- monoclinic hafnium(IV) oxide (space group P2_1/c), Li_i-V_Hf pair, charge state -1: r2SCAN Bader charge of Hf (one atom 3.7 Å from the defect's centre) 2.61 e